Computed values

mBEEF gives MnSeS (P$\bar{3}$m1) (2 + 2 superlattice) a total magnetic moment per atom of 1.00 μB per atom.

LDA gives MoWFe2Pt4 (P4/mmm) (2 + 2 superlattice) a total magnetic moment per atom of 0.79 μB per atom.

MS-PBEl predicts that Cs$_{2}$MoBr$_{6}$ (cesium molybdenum bromide) (P$\bar{3}$m1) has a total magnetic moment per atom of 0.22 μB per atom.

optB88-vdW gives AuNiO2 (R-3m) a total magnetic moment per atom of 0.23 μB per atom.

PBEsol gives Mo$_{2}$Pd$_{3}$Au$_{3}$ intermetallic (Pmmn) (2 + 2 superlattice) a total magnetic moment per atom of 0.11 μB per atom.

PBEsol predicts that Ce$_{2}$AgAuGe$_{2}$ (cerium silver gold germanide) (P3m1) (1 + 1 superlattice) has a total magnetic moment per atom of 0.33 μB per atom.

r2SCAN gives CoNiSi$_{2}$ (cobalt nickel silicide) (Pmm2) (1 + 1 superlattice) a total magnetic moment per atom of 0.11 μB per atom.

r2SCAN predicts that Gd$_{2}$Ir$_{3}$Rh$_{3}$C$_{2}$ (gadolinium iridium rhodium carbide) (R$\bar{3}$m) (1 + 1 superlattice) has a total magnetic moment per atom of 1.40 μB per atom.